Calculated properties

Q: What does r2SCAN give for a neutral La vacancy in L12 LaSn3 [Pm-3m] (La-rich)?
A: The E_f (unrelaxed) is 3.33 eV.

Q: What does r2SCAN give for a neutral In vacancy defect (v_In) in ZnIn2SnP4 [I-42m] (In-rich regime) (remark: ends as P on In's site beside a vacancy of P)?
A: The E_f (unrelaxed) is 4.62 eV and the Δμ_tot is 0.9 Bohr magnetons.

Q: What does r2SCAN give for a neutral Ga vacancy defect (v_Ga) in RuGa3 [P4_2/mnm] (Wyckoff 4c, x = 0, y = 0.5, z = 0, gallium-rich)?
A: The E_f (unrelaxed) is 2.94 eV and the Δμ_tot is 1 Bohr magnetons.

Task: estimate the r2SCAN result for a neutral Mo vacancy defect (v_Mo) in dimolybdenum nitride [P6_3/mmc] (Mo-rich regime).
Answer: E_f (unrelaxed) 2.90 eV and Δμ_tot 0.0 Bohr magnetons

Q: What does r2SCAN give for a neutral Mg vacancy defect (v_Mg) in MgRu2O6 [P4_2/mnm] (Mg-rich regime)?
A: The E_f (unrelaxed) is 8.24 eV and the Δμ_tot is 0.0 Bohr magnetons.

Q: What does r2SCAN give for a neutral W vacancy defect (v_W) in W2FeB2 [P4/mbm] (W-rich regime)?
A: The E_f (unrelaxed) is 2.69 eV and the Δμ_tot is 0.0 Bohr magnetons.

Q: What does r2SCAN give for a neutral Ge vacancy defect (v_Ge) in Ni7Ge [Fm-3m] (Ge-rich regime)?
A: The E_f (unrelaxed) is 2.68 eV and the Δμ_tot is 1.3 Bohr magnetons.

Task: estimate the r2SCAN result for a neutral Al vacancy defect (v_Al) in Mg2Rh5AlB2 [P4/mbm] (Al-rich regime).
Answer: E_f (unrelaxed) 3.86 eV and Δμ_tot 0.0 Bohr magnetons